First-principles data

DFT (r2SCAN) run on TiCuCoAl (F-43m) (remark: doubtful: a missing or small moment may come from starting with too little spin, or none) finished: density of electronic states g(E) within roughly 0.2 eV on either side of the Fermi level = 0.855 states/eV per atom, mean Fermi speed = 2.575 10⁵ m/s
rVV10 run on SnSH2 (Cm), on the lattice of GeSH2 (remark: doubtful) finished: lowest zone-center optical phonon frequency (negative if imaginary) = 62.57 cm⁻¹
revTPSS run on omega-Fe (P6/mmm) finished: magnetic moment per atom = 2.52 μ_B/atom; vs experiment: Fe (phase not stated): saturation moment per atom = 2.22 μB (bulk crystalline)
SevenNet-0 (machine-learned potential) run on Pd₂AuSn intermetallic (Fm3̄m) (remark: without LO-TO splitting) finished: highest phonon wavenumber at q = 0 (without LO–TO splitting) = 109 cm⁻¹